DFT results

SbAsSe3 [#156]
functional: r²SCAN+rVV10
volume per atom: 25 A^3/atom

PtSnO4 (platinum tin oxide) [#62]
functional: DFT-HSE06
calculated smallest direct band-gap energy E_g,dir: 2.49 eV

BaGaSi5 (barium gallium silicide) [#62]
functional: DFT-r2SCAN
density ρ: 3.99 g/cm3
energy of cohesion: 4.21 eV per atom
density of states at the Fermi level: 0.144 per eV per atom

Cs2AlTe2I [I-4m2], (110) surface
functional: DFT-r2SCAN
surface energy γ: 0.2 J/m²

Fe6SiB2 [#71]
functional: DFT-r2SCAN
intermediate-to-maximum principal plasma frequency ratio: 0.87
planar-surface α_s: 40 %
visible light transmittance of a film 10 nm thick: 22 %
plasmonic figure of merit −ε′/ε″ at 633 nm: 0.04
reflectance R at λ = 633 nm: 56 %
ΔR between polarizations at 633 nm: 1 points

CoGa [R-3m]
functional: DFT-r2SCAN
bulk elastic modulus: 171 GPa

In2P2O7 [#14]
functional: the Bethe-Salpeter equation (on r²SCAN's bands, from G0W0's gap)
calculated excitation energy of the lowest bright exciton (using the G0W0 quasiparticle gap): 5.61 eV

Pd4Zn2As (palladium zinc arsenide) [#123], (1 1 2) slab
functional: DFT-r2SCAN
surface energy γ: 1.0 J/m²

Bi3ScS6 (bismuth scandium sulfide) [#148]
functional: AMSET without the carriers' screening of phonons (r²SCAN's bands fitted to HSE06's, with spin-orbit coupling)
relative contribution of polar optical phonons to hole scattering in the pure crystal at 900 K: 97 %
ratio of the maximum p-type power factor along the best axis to the worst-axis power factor at the same carrier concentration (AMSET, 900 K): 1.4
AMSET best-axis power factor S²σ at optimal hole doping at 900 K: 5.1 μW/(cm K²)
σ (p = 10¹⁹ cm⁻³, 900 K, AMSET): 2 S/cm
μ_h (p = 10¹⁹ cm⁻³, 900 K, AMSET): 1 cm² V⁻¹ s⁻¹

Ir5Si3 (iridium silicide) [#55]
functional: DFT-r2SCAN
total magnetic moment per atom: 0.0 μ_B/atom

L10 NiPd [P4/mmm]
functional: DFT-r2SCAN
formation energy per atom: 0.0 eV per atom

RuAl2 [P6222]
functional: DFT-r2SCAN
volume per atom: 14 A^3/atom